Simulation summary

[r2SCAN meta-GGA] YTi₂N₃ (I4/mmm, no. 139), (001) plane strained biaxially by -1%: strain perpendicular to the (001) plane = 0.543 %